Computed values

[r²SCAN] (001)-oriented Al4La surface in I4/mmm, tetragonal, outermost layer half a layer of La, subsurface Al: outer atoms move out from slab middle (La) = -0.46 Å
[r²SCAN] (10-10)-oriented hexagonal lanthanum hydroxide surface in P63/m, hexagonal, outermost layer O, subsurface 2 H: outer atoms move out from slab middle (O) = -0.01 Å
[r²SCAN] Cd3ZnS4 in P-43m, (100) surface, ending in half a plane of Cd over 2 S: outer atoms move out from slab middle (Cd) = -1.18 Å
[r²SCAN] (112)-oriented zircon-type NbBO4 surface, outermost layer O, subsurface O and NbB: outer atoms move out from slab middle (O) = -0.04 Å
[r2SCAN+rVV10] Hg2SnS2Br2 in P21/c, (100) surface, ending in Br over Hg: outer atoms move out from slab middle (Br) = -0.06 Å
[r²SCAN] (001)-oriented orthorhombic bismuth vanadate surface, outermost layer O, subsurface O and BiV: outer atoms move out from slab middle (O) = 0.10 Å
[r²SCAN] (001)-oriented Ga2Ir3Mg surface in P4/mmm, tetragonal, outermost layer half a layer of Ir, subsurface Ga: outer atoms move out from slab middle (Ir) = -0.23 Å
[r²SCAN] (010)-oriented Al2NiHo surface in Cmcm, orthorhombic, outermost layer Ho, subsurface 2 Al: outer atoms move out from slab middle (Ho) = -0.18 Å
[r²SCAN] CaNiAs in P-6m2, (0001) surface, ending in half a plane of Ca over NiAs: outer atoms move out from slab middle (Ca) = -0.42 Å
[r²SCAN] (10-10)-oriented Ti3AlN2 surface in P63/mmc, hexagonal, outermost layer 0.5 Al (out of AlTi), subsurface Ti (out of TiN), N (out of TiN), Al0.5Ti (out of AlTi) and TiN: outer atoms move out from slab middle (Al) = -0.25 Å
[r²SCAN] SrMgSi2 in Pnma, (410) surface, ending in Si over Si and 2 Si: outer atoms move out from slab middle (Si) = -0.08 Å
[r²SCAN] (100)-oriented AlNi2La2 surface in C2/c, monoclinic, outermost layer La, subsurface Ni: outer atoms move out from slab middle (La) = 0.18 Å
[r2SCAN+rVV10] (001)-oriented MoZnTeO6 surface in P21212, orthorhombic, outermost layer 2 O, subsurface Mo: outer atoms move out from slab middle (O) = 0.00 Å
[r²SCAN] (010)-oriented VTi3C2 surface in Imma, orthorhombic, outermost layer Ti, subsurface TiVC2: outer atoms move out from slab middle (Ti) = -0.07 Å
[r²SCAN] (10-12)-oriented SnAuPr surface in P63/mmc, hexagonal, outermost layer AuSn, subsurface 2 Pr: outer atoms move out from slab middle (Au) = -0.67 Å, outer atoms move out from slab middle (Sn) = -0.26 Å
[r²SCAN] ScCoSi in Pnma, (001) surface, ending in Sc over Si: outer atoms move out from slab middle (Sc) = -0.18 Å